Simulation summary

[r2SCAN shifted to the HSE06 gap] hexagonal Ba5Re3O15F in No. 185: threshold energy for direct absorption of 1 per micrometer = 4.15 eV, theoretical onset–gap separation (E_onset − E_gap) = 0.09 eV, threshold energy for direct absorption of 10 per micrometer = 4.79 eV, absorption coefficient at 589 nm from direct transitions = 0.00 per μm, ideal solar conversion efficiency of a 0.5 micron thick PV cell without phonon-assisted absorption = 0.0 %
[r2SCAN+U shifted to the HSE06 gap] monoclinic Li3FeO2F2 in No. 13: threshold energy for direct absorption of 1 per micrometer = 3.69 eV, theoretical onset–gap separation (E_onset − E_gap) = 0.08 eV, threshold energy for direct absorption of 10 per micrometer = 4.50 eV, absorption coefficient at 589 nm from direct transitions = 0.00 per μm, ideal solar conversion efficiency of a 0.5 micron thick PV cell without phonon-assisted absorption = 0.4 %
[r2SCAN+rVV10 shifted to the HSE06 gap] triclinic C22H8F8I4 in No. 2: threshold energy for direct absorption of 1 per micrometer = 3.88 eV, theoretical onset–gap separation (E_onset − E_gap) = 0.08 eV, threshold energy for direct absorption of 10 per micrometer = 4.11 eV, absorption coefficient at 589 nm from direct transitions = 0.00 per μm, ideal solar conversion efficiency of a 0.5 micron thick PV cell without phonon-assisted absorption = 0.1 %
[r2SCAN shifted to the HSE06 gap] trigonal Fr2SeF6 in No. 164: threshold energy for direct absorption of 1 per micrometer = 5.71 eV, theoretical onset–gap separation (E_onset − E_gap) = 0.20 eV, threshold energy for direct absorption of 10 per micrometer = 5.73 eV, absorption coefficient at 589 nm from direct transitions = 0.00 per μm, ideal solar conversion efficiency of a 0.5 micron thick PV cell without phonon-assisted absorption = 0.0 %
[r2SCAN+rVV10 shifted to the HSE06 gap] Na6ICl5 in C2/m: threshold energy for direct absorption of 1 per micrometer = 5.65 eV, theoretical onset–gap separation (E_onset − E_gap) = 0.10 eV, threshold energy for direct absorption of 10 per micrometer = 6.90 eV, absorption coefficient at 589 nm from direct transitions = 0.00 per μm, ideal solar conversion efficiency of a 0.5 micron thick PV cell without phonon-assisted absorption = 0.0 %
[r2SCAN shifted to the HSE06 gap] orthorhombic Cs2Zn3O4 in No. 72: threshold energy for direct absorption of 1 per micrometer = 3.75 eV, theoretical onset–gap separation (E_onset − E_gap) = 0.03 eV, threshold energy for direct absorption of 10 per micrometer = 4.82 eV, absorption coefficient at 589 nm from direct transitions = 0.00 per μm, ideal solar conversion efficiency of a 0.5 micron thick PV cell without phonon-assisted absorption = 0.4 %
[r2SCAN shifted to the HSE06 gap + SOC] tetragonal KPaO2S in No. 99: threshold energy for direct absorption of 1 per micrometer = 3.65 eV, theoretical onset–gap separation (E_onset − E_gap) = 0.40 eV, threshold energy for direct absorption of 10 per micrometer = 3.85 eV, absorption coefficient at 589 nm from direct transitions = 0.00 per μm, ideal solar conversion efficiency of a 0.5 micron thick PV cell without phonon-assisted absorption = 0.6 %
[r2SCAN shifted to the HSE06 gap] monoclinic Bi3ZrNbO9 in No. 4: threshold energy for direct absorption of 1 per micrometer = 4.31 eV, theoretical onset–gap separation (E_onset − E_gap) = 0.22 eV, threshold energy for direct absorption of 10 per micrometer = 4.86 eV, absorption coefficient at 589 nm from direct transitions = 0.00 per μm, ideal solar conversion efficiency of a 0.5 micron thick PV cell without phonon-assisted absorption = 0.0 %
[r2SCAN+rVV10 shifted to the HSE06 gap] monoclinic B4H10 in No. 14: threshold energy for direct absorption of 1 per micrometer = 7.52 eV, theoretical onset–gap separation (E_onset − E_gap) = 0.26 eV, threshold energy for direct absorption of 10 per micrometer = 7.65 eV, absorption coefficient at 589 nm from direct transitions = 0.00 per μm, ideal solar conversion efficiency of a 0.5 micron thick PV cell without phonon-assisted absorption = 0.0 %
[r2SCAN+rVV10 shifted to the HSE06 gap] trigonal Cs3H2I in No. 164: threshold energy for direct absorption of 1 per micrometer = 3.71 eV, theoretical onset–gap separation (E_onset − E_gap) = 0.07 eV, threshold energy for direct absorption of 10 per micrometer = 4.27 eV, absorption coefficient at 589 nm from direct transitions = 0.00 per μm, ideal solar conversion efficiency of a 0.5 micron thick PV cell without phonon-assisted absorption = 0.5 %
[r2SCAN+rVV10 shifted to the HSE06 gap] Cs2RbSrBr5 in Immm: threshold energy for direct absorption of 1 per micrometer = 5.17 eV, theoretical onset–gap separation (E_onset − E_gap) = 0.34 eV, threshold energy for direct absorption of 10 per micrometer = 6.34 eV, absorption coefficient at 589 nm from direct transitions = 0.00 per μm, ideal solar conversion efficiency of a 0.5 micron thick PV cell without phonon-assisted absorption = 0.0 %
[r2SCAN+rVV10 shifted to the HSE06 gap] KInAl2Cl8 in R-3: threshold energy for direct absorption of 1 per micrometer = 5.21 eV, theoretical onset–gap separation (E_onset − E_gap) = 0.04 eV, threshold energy for direct absorption of 10 per micrometer = 5.54 eV, absorption coefficient at 589 nm from direct transitions = 0.00 per μm, ideal solar conversion efficiency of a 0.5 micron thick PV cell without phonon-assisted absorption = 0.0 %
[r2SCAN+U shifted to the HSE06 gap] PbCo(SO4)2 in C2/m: threshold energy for direct absorption of 1 per micrometer = 5.72 eV, theoretical onset–gap separation (E_onset − E_gap) = 0.92 eV, threshold energy for direct absorption of 10 per micrometer = 6.44 eV, absorption coefficient at 589 nm from direct transitions = 0.00 per μm, ideal solar conversion efficiency of a 0.5 micron thick PV cell without phonon-assisted absorption = 0.0 %
[r2SCAN shifted to the HSE06 gap] trigonal Ac3Al2RhO9 in No. 164: threshold energy for direct absorption of 1 per micrometer = 3.83 eV, theoretical onset–gap separation (E_onset − E_gap) = 0.16 eV, threshold energy for direct absorption of 10 per micrometer = 5.71 eV, absorption coefficient at 589 nm from direct transitions = 0.00 per μm, ideal solar conversion efficiency of a 0.5 micron thick PV cell without phonon-assisted absorption = 0.3 %
[r2SCAN shifted to the HSE06 gap] rhombohedral KPO2NH in No. 148: threshold energy for direct absorption of 1 per micrometer = 8.07 eV, theoretical onset–gap separation (E_onset − E_gap) = 0.94 eV, threshold energy for direct absorption of 10 per micrometer = 8.70 eV, absorption coefficient at 589 nm from direct transitions = 0.00 per μm, ideal solar conversion efficiency of a 0.5 micron thick PV cell without phonon-assisted absorption = 0.0 %
[r2SCAN+U shifted to the HSE06 gap] monoclinic YMn2PaO8 in No. 5: threshold energy for direct absorption of 1 per micrometer = 3.11 eV, theoretical onset–gap separation (E_onset − E_gap) = 0.24 eV, threshold energy for direct absorption of 10 per micrometer = 3.61 eV, absorption coefficient at 589 nm from direct transitions = 0.00 per μm, ideal solar conversion efficiency of a 0.5 micron thick PV cell without phonon-assisted absorption = 3.5 %
[r2SCAN shifted to the HSE06 gap] rhombohedral YCuF6 in No. 148: threshold energy for direct absorption of 1 per micrometer = 4.35 eV, theoretical onset–gap separation (E_onset − E_gap) = 0.01 eV, threshold energy for direct absorption of 10 per micrometer = 4.41 eV, absorption coefficient at 589 nm from direct transitions = 0.00 per μm, ideal solar conversion efficiency of a 0.5 micron thick PV cell without phonon-assisted absorption = 0.0 %
[r2SCAN+rVV10 shifted to the HSE06 gap] MgCO3·3H2O in P21/c: threshold energy for direct absorption of 1 per micrometer = 7.95 eV, theoretical onset–gap separation (E_onset − E_gap) = 0.84 eV, threshold energy for direct absorption of 10 per micrometer = 8.57 eV, absorption coefficient at 589 nm from direct transitions = 0.00 per μm, ideal solar conversion efficiency of a 0.5 micron thick PV cell without phonon-assisted absorption = 0.0 %
[r2SCAN shifted to the HSE06 gap] Mg(HSeO3)2 in P21/c: threshold energy for direct absorption of 1 per micrometer = 6.14 eV, theoretical onset–gap separation (E_onset − E_gap) = 0.20 eV, threshold energy for direct absorption of 10 per micrometer = 6.32 eV, absorption coefficient at 589 nm from direct transitions = 0.00 per μm, ideal solar conversion efficiency of a 0.5 micron thick PV cell without phonon-assisted absorption = 0.0 %
[r2SCAN+U shifted to the HSE06 gap] orthorhombic Ca3MnO4 in No. 47: threshold energy for direct absorption of 1 per micrometer = 5.05 eV, theoretical onset–gap separation (E_onset − E_gap) = 0.68 eV, threshold energy for direct absorption of 10 per micrometer = 5.76 eV, absorption coefficient at 589 nm from direct transitions = 0.00 per μm, ideal solar conversion efficiency of a 0.5 micron thick PV cell without phonon-assisted absorption = 0.0 %
[r2SCAN+rVV10 shifted to the HSE06 gap] monoclinic Cs2SiB4S9 in No. 5: threshold energy for direct absorption of 1 per micrometer = 3.56 eV, theoretical onset–gap separation (E_onset − E_gap) = 0.22 eV, threshold energy for direct absorption of 10 per micrometer = 4.41 eV, absorption coefficient at 589 nm from direct transitions = 0.00 per μm, ideal solar conversion efficiency of a 0.5 micron thick PV cell without phonon-assisted absorption = 0.9 %
[r2SCAN shifted to the HSE06 gap] monoclinic Sr2MgNpO6 in No. 14: threshold energy for direct absorption of 1 per micrometer = 4.99 eV, theoretical onset–gap separation (E_onset − E_gap) = 0.71 eV, threshold energy for direct absorption of 10 per micrometer = 5.07 eV, absorption coefficient at 589 nm from direct transitions = 0.00 per μm, ideal solar conversion efficiency of a 0.5 micron thick PV cell without phonon-assisted absorption = 0.0 %
[r2SCAN+rVV10 shifted to the HSE06 gap] rhombohedral RbLi2YCl6 in No. 148: threshold energy for direct absorption of 1 per micrometer = 6.86 eV, theoretical onset–gap separation (E_onset − E_gap) = 0.17 eV, threshold energy for direct absorption of 10 per micrometer = 6.93 eV, absorption coefficient at 589 nm from direct transitions = 0.00 per μm, ideal solar conversion efficiency of a 0.5 micron thick PV cell without phonon-assisted absorption = 0.0 %
[r2SCAN+U+rVV10 shifted to the HSE06 gap] tetragonal Cs2CrCl5 in No. 123: threshold energy for direct absorption of 1 per micrometer = 3.54 eV, theoretical onset–gap separation (E_onset − E_gap) = 0.48 eV, threshold energy for direct absorption of 10 per micrometer = 3.67 eV, absorption coefficient at 589 nm from direct transitions = 0.00 per μm, ideal solar conversion efficiency of a 0.5 micron thick PV cell without phonon-assisted absorption = 1.4 %